Calculated properties

[r2SCAN+rVV10] rhombohedral Ca2BiAt [R-3m]: formation energy = -1.27 eV/atom
[r²SCAN] monoclinic Zr8Bi2S [C2/m]: formation energy = -0.55 eV/atom
[r2SCAN+rVV10] monoclinic TlF4 [C2/m]: formation energy = -1.54 eV/atom
[r²SCAN] rhombohedral SrMg2CuAu4 [R-3m]: formation energy = -0.51 eV/atom
[r²SCAN] tetragonal CeIrPtSi2 [P4/nmm]: formation energy = -1.19 eV/atom
[r2SCAN+rVV10] monoclinic Ag2TiTe3 [C2/m]: formation energy = -0.41 eV/atom
[r2SCAN+rVV10] monoclinic CrZrTe4 [P2/m]: formation energy = -0.68 eV/atom
[r2SCAN+U] monoclinic CaMgCrO4F [C2/c]: formation energy = -2.84 eV/atom
[r²SCAN] MgZn2-type ScTc2: formation energy = -0.33 eV/atom
[r²SCAN] monoclinic Sr3EuZr4O12 [Pm]: formation energy = -3.58 eV/atom
[r²SCAN] monoclinic K2AuPO4 [P2_1/m]: formation energy = -2.01 eV/atom
[r2SCAN+rVV10] monoclinic K2TlNpBr6 [P2_1/c]: formation energy = -1.75 eV/atom
[r2SCAN+U] monoclinic FrMnHP3O10 [C2]: formation energy = -2.32 eV/atom
[r²SCAN] orthorhombic SrCaPtAu [Amm2]: formation energy = -0.88 eV/atom
[r²SCAN] K4ZnPu3O12 [Im-3m]: formation energy = -2.42 eV/atom
[r²SCAN] Fr4OsO6 [R-3c]: formation energy = -1.47 eV/atom
[r²SCAN] orthorhombic CaLa2Pd [Pnma]: formation energy = -0.41 eV/atom
[r2SCAN+rVV10] Cs2CuCrS4 [C2/c]: formation energy = -1.02 eV/atom
[r2SCAN+rVV10] monoclinic Na2MnHf2Se6 [C2/m]: formation energy = -1.42 eV/atom
[r²SCAN] α-eucryptite (LiAlSiO4) [R3]: formation energy = -3.04 eV/atom [lab value: LiAlSiO4 (eucryptite): formation enthalpy = -507.1 kcal/mol (298 K)]
[r2SCAN+rVV10] monoclinic C8H16 [P2_1/c]: formation energy = -0.18 eV/atom
[r2SCAN+rVV10] Tl5PuTe4 [C2/m]: formation energy = -0.59 eV/atom
[r²SCAN] monoclinic MnCo2Pt8 [C2/m]: formation energy = -0.23 eV/atom
[r²SCAN] Y6NiSn2 [P-62m]: formation energy = -0.56 eV/atom
[r2SCAN+rVV10] CsKPtH2 [R3m]: formation energy = -0.34 eV/atom
[r²SCAN] La3Ir4Zn7 [C2/m]: formation energy = -0.52 eV/atom
[r²SCAN] orthorhombic ZrRhZn [Cmcm]: formation energy = -0.73 eV/atom
[r²SCAN] tetragonal Ca2IrSn8 [P4/mmm]: formation energy = -0.30 eV/atom
[r²SCAN] cubic CaPt4Si12 [Im-3]: formation energy = -0.37 eV/atom
[r2SCAN+U] trigonal KBaVF6 [P3m1]: formation energy = -3.58 eV/atom
[r²SCAN] hexagonal Np(BF4)3 [P6_3/m]: formation energy = -3.35 eV/atom
[r²SCAN] rhombohedral Ho3Pt4 [R-3]: formation energy = -1.37 eV/atom